Calculated properties

When the (100) facet of NbSiSb (P4/nmm, tetragonal) (9.1 Å film) is calculated with HSE06, the computed band gap is 0.00 eV.
When a neutral copper vacancy defect (VCu) in Cu2Pt9Cr (P4/mmm, tetragonal) (48-atom cell) is calculated with PBEsol, the mean outward shift of the defect site's first shell of neighbours is -0.027 Å and the largest shift of a host atom is 0.033 Å.
When a lead atom occupying a tin lattice site (PbSn) (next to 4 S and 2 Se) in a sheet of Sn2HfS3Se3 (16.7% Pb) is calculated with HSE06, the height between the outermost atoms is 3.105 Å, the mean distance from the doped site to its 6 nearest neighbours is 2.715 Å and the change in area per atom is 0.911 %.
We ran HSE12s on the (100) surface of AgCd2AlO4 (I-42m) (12.6 Å film) and found that its computed smallest direct gap is 1.664 eV.
We ran SevenNet-l3i5 (machine-learned potential) on Mo2W3Nb (Imma, orthorhombic) and found that its volume is 16.4 Å³/atom.
We ran r2SCAN on the (101) facet of SnInCu (P42/mmc, tetragonal) (7.3 Å film) and found that its surface energy is 0.64 J/m2.
When a manganese atom occupying a chromium lattice site (MnCr) in Pt9Cr2Ti (P4/mmm, tetragonal) (1 in 8) is calculated with r2SCAN, the density of states within about 0.4 eV of the Fermi level is 0.829 states/eV per atom, the spin polarisation near the Fermi level is 42.43 %, the net spin moment of the cell is 25.74 μB and the largest spin moment on one atom is 4.204 μB.
When VZrHfS6 (R3, rhombohedral) is calculated with rVV10, the density of states within about 0.2 eV of the Fermi level is 0.546 states/eV per atom, the spin polarisation near the Fermi level is 97.14 %, the shear modulus (Hill average) is 23.86 GPa, the Young's modulus (Hill average) is 59.77 GPa, the elastic constant C11 is 125.3 GPa and the elastic constant C12 is 26.46 GPa.